[r²SCAN] TiCr (space group P6_3/mmc, no. 194): λ_dip (reflectance) = 430 nm, R at the reflectance dip = 53 %
[r²SCAN] Mg3Rh2PdSn3 (space group P-62m, no. 189): λ_dip (reflectance) = 460 nm, R at the reflectance dip = 41 %
[r²SCAN] TbPtSn (space group P-62m): λ_dip (reflectance) = 460 nm, R at the reflectance dip = 40 %
[r²SCAN] TiMoSi4 (space group C2/m, no. 12): λ_dip (reflectance) = 430 nm, R at the reflectance dip = 43 %
[r²SCAN] SrRhAl5 (space group P4/mmm): λ_dip (reflectance) = 700 nm, R at the reflectance dip = 55 %
[r²SCAN] BaScNi4P4 (space group P4/mmm): λ_dip (reflectance) = 610 nm, R at the reflectance dip = 33 %
[r²SCAN] MgIrGa (space group P-6m2): λ_dip (reflectance) = 600 nm, R at the reflectance dip = 49 %
[r²SCAN] BaMg2ZnIn (space group I4mm): λ_dip (reflectance) = 410 nm, R at the reflectance dip = 48 %
[r²SCAN] Ba2Sr2PdAu2 (space group C2/m, no. 12): λ_dip (reflectance) = 450 nm, R at the reflectance dip = 26 %
[r²SCAN] Sc6RhIr5 (space group Cmmm, no. 65): λ_dip (reflectance) = 410 nm, R at the reflectance dip = 28 %
[r²SCAN] TiNbVZn (space group P4mm, no. 99): λ_dip (reflectance) = 550 nm, R at the reflectance dip = 51 %
[r²SCAN] Sr2NiAl4Ge2 (space group I4/mmm): λ_dip (reflectance) = 400 nm, R at the reflectance dip = 49 %
[r²SCAN] Mg3Ru2RhSn3 (space group P-62m): λ_dip (reflectance) = 460 nm, R at the reflectance dip = 35 %
[r²SCAN] NiZnBi (space group P2_1/m, no. 11): λ_dip (reflectance) = 440 nm, R at the reflectance dip = 51 %
[r²SCAN] Tm2CdGe2 (space group P4/mbm, no. 127): λ_dip (reflectance) = 700 nm, R at the reflectance dip = 46 %
[r²SCAN] HfP (space group R3m, no. 160): λ_dip (reflectance) = 420 nm, R at the reflectance dip = 41 %
[r²SCAN] Rh5Pt (space group P4/mmm, no. 123): λ_dip (reflectance) = 400 nm, R at the reflectance dip = 74 %
[r²SCAN] BaMg6Ga2 (space group P4/mmm, no. 123): λ_dip (reflectance) = 620 nm, R at the reflectance dip = 68 %
[r²SCAN] NdPdAs (space group P63/mmc): λ_dip (reflectance) = 420 nm, R at the reflectance dip = 35 %
[r²SCAN] Sb3O7 (space group Imma, no. 74): λ_dip (reflectance) = 690 nm, R at the reflectance dip = 9 %
[r²SCAN] Mo3PdN (space group Pm-3m): λ_dip (reflectance) = 620 nm, R at the reflectance dip = 56 %
[r²SCAN] Cu2MgAlS4 (space group I-42m): λ_dip (reflectance) = 580 nm, R at the reflectance dip = 8 %
[r²SCAN] LaMgPtZn2 (space group Imm2, no. 44): λ_dip (reflectance) = 400 nm, R at the reflectance dip = 44 %
[r2SCAN+rVV10] La2Pt2Te (space group P4/mbm, no. 127): λ_dip (reflectance) = 490 nm, R at the reflectance dip = 43 %